First-principles data

According to PBEsol, Si: silicon with 1 As added and 2 Si removed, structure 1b6782 has an energy referenced to the starting point of -0.74 eV.